DFT results

Within DFT-r2SCAN, Ga substituting for Cd in BeCd3Se4 (P-43m) (1 in 12) is found to have a substitution energy of 1.4 eV.
The neutral Ti self-interstitial in TiPt$_5$P (P4/mmm) (28-atom host supercell) was studied in DFT-PBEsol, where its density of states within about 0.4 eV of the Fermi level equals 0.849 states/eV per atom.
Within DFT (LDA), a neutral vacant Ga site (site 3 of 4) in Ga$_8$NAs$_7$ (R3) (vs. pure elements, 32 atoms/cell) (remark: doubtful: it includes the strain energy of another functional's geometry) is found to have a formation energy of 1.8 eV.
Within rev-vdW-DF2, pyrite-type GeN2 (Pa-3) is found to have a volume of 9 Å³/atom.
Within PET-MAD-S 1.6 (machine-learned potential), Sc$_5$Sb$_4$S (I4/mmm) is found to have a bulk modulus of 68 GPa.
Mg$_3$ZnW$_4$N$_8$ (C2/m) was studied in DFT-r2SCAN, where its mean electron effective mass equals 0.72 m_e.
Within DFT-r2SCAN, the (11-20) surface of Au2CuSn3 (P6322) (7.4 Å film) is found to have a mean distance to the nearest neighbour of 2.688 Å, a distance between the film's outermost nuclei of 5.777 Å and a shortest distance between two atoms of 2.668 Å.
A (100) slab of CuZn$_2$Al (I4/mmm) (film 5.6 angstroms in thickness) was studied in DFT-PBEsol (remark: doubtful), where its density of states within about 0.2 eV of the Fermi level equals 0.340 states/eV per atom.
A nanosheet of W$_2$Mo$_3$S$_9$Se (Cm) (2-layer) was studied in TASK (remark: doubtful), where its ionization energy equals 5.3 eV.
B substituting for C (next to 2 Ta and 4 Ti) in TaTi3C4 (Pm-3m) (1 in 16) was studied in DFT-PBEsol, where its density of states within about 0.4 eV of the Fermi level equals 0.246 states/eV per atom.
U$_2$Co$_2$Sn (P4/mbm) was studied in SevenNet-0 (machine-learned potential), where its formation energy equals -0.3 eV/atom.
Sc incorporated on the Y sublattice in YInGeS$_4$ (P2$_1$) (1/4 substitution) was studied in DFT-HSE06, where its calculated widest gap near the Fermi level equals 2.321 eV and its calculated gap between filled and empty levels equals 2.321 eV.